| Formula | Space group | System | Theory | Remark | Result |
|---|---|---|---|---|---|
| RuWO5 | Amm2, #38 | - | GGA-PBEsol | - | mean density of states in a window of roughly ±0.4 eV centred on EF 0.260 states/eV per atom |
| ordered Sn0.25Si0.25Ge0.5 | Pm, #6 | - | PBE+rVV10L | - | mean density of states in a window of roughly ±0.4 eV centred on EF 0.074 states/eV per atom |
| rock-salt HfC | - | Zr_Hf defect, substitution level 1/16 | GGA-PBE | doubtful | mean density of states in a window of roughly ±0.4 eV centred on EF 0.138 states/eV per atom |
| LiGaTe2 | R3m | - | GGA-PBE | doubtful | mean density of states in a window of roughly ±0.4 eV centred on EF 0.089 states/eV per atom |
| GeSiCSn | P3m1, #156 | V_Sn⁰ defect, 36-atom host supercell | GGA-PBEsol | - | mean density of states in a window of roughly ±0.4 eV centred on EF 0.199 states/eV per atom |
| 9R Li (11-20) | R-3m, #166 | 6.1 Å thick | r²SCAN | - | mean density of states in a window of roughly ±0.4 eV centred on EF 0.525 states/eV per atom |
| Ru2Ir5Co5 | P3m1, #156 | Pt_Ir defect (site 1 of 5), 20% Pt substitution | BLYP | - | mean density of states in a window of roughly ±0.4 eV centred on EF 1.180 states/eV per atom; spin polarisation in the vicinity of the Fermi level -11.76 %; total spin magnetic moment of the cell 7.543 Bohr magnetons; largest atomic spin magnetic moment 1.735 Bohr magnetons |
| Ti2SeS | Pmm2 | P substituting for S, under +1.2% of biaxial strain in the (010) plane ({11-20} on the underlying hexagonal axes), 1 in 8 | LDA | - | mean density of states in a window of roughly ±0.4 eV centred on EF 0.393 states/eV per atom |